Relaxed structures from a DFT study of these cases:
- the reaction Al* + F* + Htfac(g) → Al(tfac)* + HF(g) (tfac = trifluoroacetylacetonate) at a top Al atom (originally bonded to 5 F) on α-AlF3(01-12) at its fivefold site
- the reaction Al(tfac)* + 2 F* → Al vacancy + AlF2(tfac)(g) (tfac = trifluoroacetylacetonate) at a top Al atom (originally bonded to 5 F) on α-AlF3(01-12) at its fivefold site
- the reaction Al* + 3 F* → Al vacancy + AlF3(g) at a top Al atom (originally bonded to 5 F) on α-AlF3(01-12) at its fivefold site
- the reaction Al* + 3 F* + Htfac(g) → Al vacancy + AlF2(tfac)(g) + HF(g) (tfac = trifluoroacetylacetonate) at a top Al atom (originally bonded to 5 F) on α-AlF3(01-12) at its fivefold site
- the vacancy left by removing a top Al atom (originally bonded to 5 F) and 3 F on α-AlF3(01-12) at its fivefold site
- the etch reaction AlF3(s) + Htfac(g) → AlF2(tfac)(g) + HF(g) (tfac = trifluoroacetylacetonate) of bulk AlF3 (R-3c)
- a top Al atom (originally bonded to 5 F) carrying 1 tfac (the surface has 1 F fewer; tfac = trifluoroacetylacetonate) on α-AlF3(01-12) at its fivefold site

They can include metastable forms and reference structures, such as a clean host or a free molecule. Learned potentials proposed many of the starting structures, and made any amorphous part.

A slab (Al48C5F146H4O2), relaxed in r2SCAN+rVV10 with the first 56 atoms held:
205
Lattice="13.872 0 0 0.5614 13.8607 0 0 0 30" pbc="T T F"
F 6.68 0.451 6
F 13.616 0.451 6.001
F 3.353 3.916 6
F 10.285 3.914 6.001
F 6.958 7.379 6.001
F 13.898 7.383 6
F 3.633 10.847 6
F 10.57 10.849 6
F 1.965 0.369 7.363
F 8.901 0.369 7.363
F 3.991 1.794 7.396
F 10.927 1.794 7.397
F 5.574 3.834 7.363
F 12.509 3.834 7.362
F 0.663 5.26 7.395
F 7.6 5.259 7.396
F 2.246 7.3 7.363
F 9.181 7.299 7.362
F 4.272 8.725 7.396
F 11.207 8.725 7.395
F 5.854 10.765 7.363
F 12.791 10.765 7.363
F 0.944 12.19 7.396
F 7.88 12.19 7.396
Al 0.153 0.141 7.579
Al 7.089 0.141 7.579
Al 3.762 3.606 7.579
Al 10.697 3.606 7.58
Al 0.434 7.072 7.579
Al 7.37 7.071 7.579
Al 4.042 10.536 7.579
Al 10.978 10.537 7.579
Al 3.605 0.18 7.966
Al 10.541 0.18 7.967
Al 0.277 3.646 7.966
Al 7.214 3.645 7.967
Al 3.886 7.111 7.966
Al 10.822 7.111 7.965
Al 0.559 10.576 7.966
Al 7.494 10.576 7.966
F 6.93 1.913 8.076
F 13.866 1.913 8.076
F 2.002 3.298 8.083
F 8.938 3.297 8.086
F 3.603 5.378 8.076
F 10.539 5.378 8.075
F 5.611 6.763 8.085
F 12.546 6.763 8.082
F 7.211 8.843 8.075
F 14.147 8.843 8.077
F 2.283 10.227 8.084
F 9.219 10.228 8.083
F 3.883 12.308 8.076
F 10.819 12.308 8.077
F 5.891 13.693 8.084
F 12.827 13.693 8.084
F 4.148 3.336 9.416
F 0.805 6.813 9.441
F 7.75 6.808 9.422
F 4.422 10.271 9.423
F 11.355 10.267 9.419
F 1.095 13.724 9.418
F 8.025 13.736 9.424
F 11.057 3.359 9.458
F 3.29 0.607 9.615
F 10.226 0.594 9.616
F 6.916 4.074 9.618
F 13.836 4.08 9.605
F 3.574 7.539 9.614
F 10.517 7.519 9.619
F 7.177 11.002 9.614
F 14.115 10.993 9.616
F 0.682 2.004 10.845
F 2.14 4.065 10.849
F 5.453 0.602 10.881
F 12.394 0.586 10.874
F 7.602 2.019 10.884
F 9.072 4.065 10.946
F 4.285 5.484 10.875
F 11.214 5.475 10.944
F 5.739 7.538 10.871
F 12.679 7.524 10.906
F 0.947 8.941 10.911
F 7.881 8.954 10.882
F 2.408 10.992 10.872
F 9.34 11 10.877
F 4.553 12.416 10.883
F 11.489 12.402 10.874
Al 0.271 0.274 11.13
Al 7.208 0.281 11.139
Al 3.885 3.746 11.128
Al 7.489 7.212 11.137
Al 4.158 10.675 11.137
Al 11.094 10.67 11.134
Al 10.828 3.73 11.219
Al 0.557 7.198 11.179
Al 3.739 0.285 11.349
Al 0.426 3.733 11.317
Al 4.028 7.213 11.347
Al 0.693 10.673 11.349
Al 7.628 10.682 11.349
Al 10.679 0.267 11.353
Al 7.352 3.751 11.354
Al 10.959 7.21 11.355
F 3.491 2.05 11.613
F 10.43 2.015 11.622
F 5.594 3.423 11.602
F 12.565 3.385 11.597
F 7.092 5.517 11.613
F 14.051 5.487 11.621
F 2.285 6.876 11.613
F 9.2 6.896 11.615
F 3.776 8.977 11.618
F 10.7 8.979 11.596
F 5.874 10.357 11.614
F 12.811 10.353 11.613
F 7.374 12.444 11.615
F 14.321 12.439 11.611
F 2.549 13.819 11.614
F 9.481 13.807 11.612
F 6.894 0.746 12.877
F 13.836 0.752 12.87
F 3.582 4.218 12.872
F 14.153 7.634 12.925
F 7.176 7.685 12.874
F 3.848 11.147 12.875
F 10.779 11.12 12.877
F 0.888 3.413 13.015
F 10.583 4.118 12.962
F 4.12 0.016 13.074
F 7.677 3.474 13.077
F 4.438 6.942 13.066
F 11.337 7.011 13.071
F 1.095 10.424 13.065
F 8.011 10.415 13.073
F 11.631 13.808 13.065
F 11.242 2.07 14.339
F 12.741 4.133 14.265
F 0.98 5.58 14.332
F 9.049 0.635 14.414
F 2.108 0.652 14.437
F 4.254 2.156 14.403
F 7.862 5.626 14.415
F 2.428 7.597 14.378
F 4.557 9.092 14.418
F 5.997 11.058 14.425
F 12.937 11.054 14.395
F 1.224 12.55 14.409
F 8.145 12.549 14.425
Al 0.365 0.423 14.516
Al 7.308 0.427 14.523
Al 3.978 3.893 14.52
F 5.719 4.111 14.501
Al 7.581 7.361 14.519
F 9.317 7.614 14.461
F 11.483 9.087 14.5
Al 4.256 10.826 14.522
Al 11.195 10.822 14.526
Al 0.692 7.327 14.616
Al 11.001 3.809 14.71
Al 0.559 3.861 14.779
Al 3.878 0.409 14.909
Al 10.821 0.401 14.901
Al 7.512 3.864 14.907
Al 4.162 7.346 14.898
Al 11.09 7.317 14.9
Al 0.826 10.8 14.892
Al 7.761 10.804 14.912
F 9.259 3.515 15.022
F 10.743 5.563 15.014
F 5.674 0.099 15.094
F 12.632 0.086 15.123
F 0.244 2.09 15.119
F 2.344 3.559 15.099
F 3.828 5.54 15.128
F 5.957 7.027 15.104
F 12.889 6.984 15.07
F 0.502 9.021 15.088
F 7.431 9.008 15.129
F 2.633 10.495 15.1
F 9.559 10.499 15.097
F 4.123 12.472 15.137
F 11.07 12.458 15.143
F 7.164 2.061 15.152
F 3.598 0.842 16.494
F 10.51 0.787 16.493
O 11.479 3.581 16.453
O 0.287 4.328 16.484
F 7.291 4.288 16.514
F 10.848 7.641 16.527
F 3.885 7.747 16.493
F 0.538 11.209 16.482
F 7.477 11.209 16.503
F 1.147 6.981 16.552
C 13.664 5.152 17.322
C 11.379 4.265 17.509
H 9.284 4.475 17.692
C 0.792 6.23 17.738
C 12.429 5.141 17.911
F 1.934 5.735 18.153
C 10.135 4.154 18.303
H 9.96 3.093 18.505
F 0.345 7.127 18.58
H 12.223 5.857 18.692
H 10.166 4.724 19.228

A slab (Al48C5F146H4O2), relaxed in r2SCAN+rVV10 with the first 56 atoms held:
205
Lattice="13.872 0 0 0.5614 13.8607 0 0 0 30" pbc="T T F"
F 6.68 0.451 6
F 13.616 0.451 6.001
F 3.353 3.916 6
F 10.285 3.914 6.001
F 6.958 7.379 6.001
F 13.898 7.383 6
F 3.633 10.847 6
F 10.57 10.849 6
F 1.965 0.369 7.363
F 8.901 0.369 7.363
F 3.991 1.794 7.396
F 10.927 1.794 7.397
F 5.574 3.834 7.363
F 12.509 3.834 7.362
F 0.663 5.26 7.395
F 7.6 5.259 7.396
F 2.246 7.3 7.363
F 9.181 7.299 7.362
F 4.272 8.725 7.396
F 11.207 8.725 7.395
F 5.854 10.765 7.363
F 12.791 10.765 7.363
F 0.944 12.19 7.396
F 7.88 12.19 7.396
Al 0.153 0.141 7.579
Al 7.089 0.141 7.579
Al 3.762 3.606 7.579
Al 10.697 3.606 7.58
Al 0.434 7.072 7.579
Al 7.37 7.071 7.579
Al 4.042 10.536 7.579
Al 10.978 10.537 7.579
Al 3.605 0.18 7.966
Al 10.541 0.18 7.967
Al 0.277 3.646 7.966
Al 7.214 3.645 7.967
Al 3.886 7.111 7.966
Al 10.822 7.111 7.965
Al 0.559 10.576 7.966
Al 7.494 10.576 7.966
F 6.93 1.913 8.076
F 13.866 1.913 8.076
F 2.002 3.298 8.083
F 8.938 3.297 8.086
F 3.603 5.378 8.076
F 10.539 5.378 8.075
F 5.611 6.763 8.085
F 12.546 6.763 8.082
F 7.211 8.843 8.075
F 14.147 8.843 8.077
F 2.283 10.227 8.084
F 9.219 10.228 8.083
F 3.883 12.308 8.076
F 10.819 12.308 8.077
F 5.891 13.693 8.084
F 12.827 13.693 8.084
F 4.145 3.339 9.42
F 0.816 6.803 9.421
F 7.746 6.808 9.425
F 4.42 10.271 9.424
F 11.356 10.265 9.418
F 1.097 13.727 9.419
F 8.025 13.735 9.423
F 11.057 3.359 9.458
F 3.292 0.605 9.616
F 10.225 0.597 9.614
F 6.919 4.071 9.619
F 13.843 4.08 9.609
F 3.572 7.537 9.615
F 10.508 7.518 9.617
F 7.178 10.999 9.615
F 14.117 11 9.615
F 5.455 0.599 10.882
F 12.396 0.586 10.871
F 0.685 2.009 10.858
F 7.605 2.016 10.887
F 2.141 4.07 10.86
F 9.072 4.064 10.947
F 4.278 5.487 10.883
F 11.214 5.474 10.939
F 5.735 7.535 10.879
F 12.676 7.523 10.867
F 0.947 8.945 10.882
F 7.879 8.949 10.886
F 2.409 10.994 10.877
F 9.341 10.995 10.878
F 4.554 12.415 10.885
F 11.491 12.401 10.866
Al 0.274 0.277 11.131
Al 7.21 0.278 11.139
Al 3.886 3.745 11.135
Al 0.551 7.202 11.135
Al 7.488 7.208 11.143
Al 4.16 10.675 11.14
Al 11.095 10.668 11.133
Al 10.828 3.731 11.222
Al 10.68 0.267 11.346
Al 0.427 3.739 11.331
Al 0.694 10.675 11.348
Al 3.742 0.284 11.351
Al 7.355 3.748 11.36
Al 4.024 7.215 11.35
Al 10.96 7.207 11.354
Al 7.629 10.678 11.352
F 3.491 2.048 11.614
F 10.433 2.014 11.621
F 5.596 3.421 11.601
F 12.566 3.39 11.6
F 7.093 5.514 11.616
F 14.051 5.502 11.618
F 2.27 6.89 11.613
F 9.202 6.894 11.62
F 3.772 8.978 11.617
F 10.707 8.975 11.597
F 5.875 10.355 11.614
F 12.814 10.35 11.61
F 7.377 12.44 11.614
F 14.323 12.439 11.617
F 2.55 13.817 11.614
F 9.484 13.804 11.609
F 6.898 0.741 12.877
F 13.838 0.758 12.868
F 3.593 4.213 12.879
F 7.169 7.675 12.88
F 14.113 7.67 12.873
F 3.851 11.142 12.879
F 10.785 11.125 12.873
F 0.888 3.453 13.034
F 10.579 4.129 12.962
F 4.122 0.013 13.074
F 7.68 3.476 13.084
F 4.409 6.947 13.074
F 11.368 7.001 13.067
F 1.089 10.4 13.067
F 8.011 10.407 13.074
F 11.635 13.799 13.054
F 12.747 4.146 14.247
F 11.234 2.07 14.308
F 2.11 0.648 14.434
F 9.053 0.622 14.416
F 4.255 2.148 14.41
F 0.961 5.617 14.433
F 7.859 5.62 14.441
F 2.393 7.583 14.413
F 9.321 7.604 14.417
F 4.537 9.082 14.425
F 5.999 11.037 14.432
F 12.944 11.039 14.398
F 1.226 12.545 14.389
F 8.145 12.539 14.415
Al 0.371 0.421 14.512
Al 7.309 0.417 14.523
Al 3.98 3.886 14.532
F 5.721 4.1 14.513
Al 0.651 7.361 14.519
Al 7.585 7.355 14.527
F 11.489 9.084 14.46
Al 4.256 10.82 14.528
Al 11.198 10.817 14.523
Al 11.005 3.819 14.713
Al 0.542 3.867 14.826
Al 3.881 0.404 14.913
Al 10.829 0.401 14.877
Al 7.516 3.855 14.925
Al 4.154 7.335 14.913
Al 11.088 7.322 14.902
Al 0.83 10.806 14.9
Al 7.767 10.796 14.916
F 9.267 3.514 15.033
F 10.762 5.57 15.029
F 5.676 0.09 15.094
F 12.635 0.081 15.108
F 0.24 2.082 15.126
F 2.34 3.56 15.091
F 3.832 5.535 15.128
F 5.951 7.034 15.105
F 12.911 7.022 15.113
F 0.524 9.005 15.131
F 7.446 9.001 15.139
F 2.629 10.498 15.102
F 9.567 10.495 15.095
F 4.127 12.466 15.136
F 11.079 12.456 15.135
F 7.174 2.048 15.152
O 11.586 3.555 16.389
F 3.593 0.829 16.497
F 10.541 0.793 16.478
O 0.299 4.328 16.52
F 7.292 4.254 16.533
F 3.85 7.738 16.498
F 10.813 7.7 16.504
F 0.535 11.236 16.48
F 7.487 11.217 16.501
C 11.556 3.565 17.647
C 13.939 4.143 17.763
H 9.473 3.904 17.876
H 10.018 2.271 18.193
F 2.312 3.643 18.244
C 10.272 3.325 18.346
C 12.76 3.787 18.368
F 1.692 5.714 18.407
C 1.303 4.447 18.616
H 10.328 3.541 19.409
H 12.738 3.736 19.445
F 1.097 4.281 19.923

A slab (Al48C5F146H4O2), relaxed in r2SCAN+rVV10 with the first 56 atoms held:
205
Lattice="13.872 0 0 0.5614 13.8607 0 0 0 30" pbc="T T F"
F 6.68 0.451 6
F 13.616 0.451 6.001
F 3.353 3.916 6
F 10.285 3.914 6.001
F 6.958 7.379 6.001
F 13.898 7.383 6
F 3.633 10.847 6
F 10.57 10.849 6
F 1.965 0.369 7.363
F 8.901 0.369 7.363
F 3.991 1.794 7.396
F 10.927 1.794 7.397
F 5.574 3.834 7.363
F 12.509 3.834 7.362
F 0.663 5.26 7.395
F 7.6 5.259 7.396
F 2.246 7.3 7.363
F 9.181 7.299 7.362
F 4.272 8.725 7.396
F 11.207 8.725 7.395
F 5.854 10.765 7.363
F 12.791 10.765 7.363
F 0.944 12.19 7.396
F 7.88 12.19 7.396
Al 0.153 0.141 7.579
Al 7.089 0.141 7.579
Al 3.762 3.606 7.579
Al 10.697 3.606 7.58
Al 0.434 7.072 7.579
Al 7.37 7.071 7.579
Al 4.042 10.536 7.579
Al 10.978 10.537 7.579
Al 3.605 0.18 7.966
Al 10.541 0.18 7.967
Al 0.277 3.646 7.966
Al 7.214 3.645 7.967
Al 3.886 7.111 7.966
Al 10.822 7.111 7.965
Al 0.559 10.576 7.966
Al 7.494 10.576 7.966
F 6.93 1.913 8.076
F 13.866 1.913 8.076
F 2.002 3.298 8.083
F 8.938 3.297 8.086
F 3.603 5.378 8.076
F 10.539 5.378 8.075
F 5.611 6.763 8.085
F 12.546 6.763 8.082
F 7.211 8.843 8.075
F 14.147 8.843 8.077
F 2.283 10.227 8.084
F 9.219 10.228 8.083
F 3.883 12.308 8.076
F 10.819 12.308 8.077
F 5.891 13.693 8.084
F 12.827 13.693 8.084
F 4.141 3.341 9.42
F 0.814 6.805 9.422
F 7.747 6.806 9.421
F 4.419 10.271 9.424
F 11.357 10.259 9.415
F 1.1 13.729 9.419
F 8.016 13.745 9.443
F 11.059 3.356 9.457
F 3.302 0.605 9.618
F 10.22 0.607 9.607
F 6.92 4.066 9.618
F 13.849 4.071 9.615
F 3.568 7.54 9.614
F 10.506 7.522 9.616
F 7.177 10.999 9.614
F 14.115 11.001 9.615
F 11.495 12.397 10.846
F 5.461 0.601 10.919
F 12.4 0.588 10.855
F 0.687 2.01 10.876
F 7.605 2.012 10.916
F 2.138 4.073 10.873
F 9.074 4.06 10.949
F 4.275 5.489 10.88
F 11.212 5.476 10.93
F 5.732 7.537 10.873
F 12.673 7.527 10.867
F 0.945 8.948 10.884
F 7.879 8.947 10.874
F 2.407 10.996 10.879
F 9.343 10.99 10.874
F 4.555 12.414 10.884
Al 0.276 0.278 11.133
Al 3.882 3.746 11.136
Al 0.549 7.204 11.137
Al 7.485 7.209 11.135
Al 4.16 10.676 11.138
Al 11.095 10.667 11.127
Al 7.214 0.274 11.183
Al 10.83 3.73 11.216
Al 10.684 0.265 11.319
Al 4.02 7.216 11.348
Al 10.958 7.207 11.349
Al 0.693 10.677 11.348
Al 7.629 10.673 11.348
Al 3.743 0.285 11.355
Al 0.428 3.741 11.352
Al 7.351 3.748 11.355
F 3.487 2.048 11.616
F 10.439 2.009 11.622
F 5.592 3.424 11.596
F 12.565 3.391 11.603
F 7.09 5.517 11.605
F 14.043 5.507 11.618
F 2.268 6.893 11.613
F 9.2 6.895 11.617
F 3.769 8.98 11.615
F 10.706 8.976 11.601
F 5.874 10.351 11.614
F 12.812 10.352 11.612
F 7.38 12.428 11.622
F 14.319 12.44 11.615
F 2.55 13.814 11.613
F 9.501 13.791 11.606
F 6.941 0.703 12.934
F 13.826 0.743 12.875
F 3.598 4.218 12.878
F 7.167 7.678 12.871
F 14.111 7.678 12.873
F 3.847 11.142 12.878
F 10.785 11.131 12.869
F 10.602 4.136 12.956
F 11.673 13.775 13.021
F 4.112 0.004 13.074
F 0.861 3.464 13.061
F 7.664 3.5 13.075
F 4.407 6.954 13.071
F 11.364 7 13.063
F 1.081 10.413 13.073
F 8.015 10.377 13.067
F 9.093 0.64 14.343
F 11.254 2.063 14.274
F 12.733 4.122 14.35
F 2.113 0.642 14.428
F 4.27 2.151 14.397
F 0.967 5.624 14.408
F 7.864 5.628 14.441
F 2.391 7.598 14.423
F 9.321 7.613 14.412
F 4.536 9.088 14.427
F 5.998 11.039 14.427
F 12.934 11.047 14.409
F 8.161 12.508 14.368
F 1.206 12.551 14.424
Al 0.371 0.43 14.521
Al 3.98 3.888 14.529
F 5.719 4.122 14.533
Al 0.649 7.352 14.519
Al 7.583 7.361 14.516
F 11.486 9.083 14.474
Al 4.254 10.824 14.526
Al 11.194 10.816 14.515
Al 7.344 0.387 14.626
Al 11.006 3.815 14.705
Al 10.84 0.396 14.784
Al 3.887 0.407 14.904
Al 0.56 3.877 14.902
Al 7.509 3.863 14.905
Al 4.151 7.338 14.91
Al 11.086 7.314 14.894
Al 0.826 10.799 14.907
Al 7.765 10.796 14.897
F 9.261 3.495 14.969
F 10.739 5.565 15.022
F 5.665 0.074 15.08
F 12.609 0.088 15.118
F 0.241 2.067 15.14
F 7.17 2.074 15.12
F 2.362 3.549 15.102
F 3.827 5.544 15.12
F 5.952 7.036 15.097
F 12.9 7.02 15.105
F 0.512 9.001 15.127
F 7.447 9.001 15.137
F 2.624 10.499 15.104
F 9.573 10.498 15.102
F 4.122 12.464 15.142
F 11.071 12.474 15.125
F 3.603 0.836 16.49
O 10.515 0.849 16.483
O 11.338 3.515 16.473
F 7.343 4.245 16.529
F 0.328 4.301 16.499
F 3.871 7.743 16.501
F 10.795 7.666 16.507
F 0.52 11.213 16.492
F 7.495 11.2 16.493
F 7.836 0.008 16.551
C 9.685 1.353 17.312
C 10.68 3.587 17.546
C 8.582 0.381 17.731
C 9.734 2.582 17.909
H 10.621 5.67 17.865
F 9.616 13.101 18.178
C 10.908 4.766 18.414
F 7.687 0.864 18.557
H 11.984 4.855 18.582
H 9.027 2.807 18.693
H 10.372 4.714 19.357
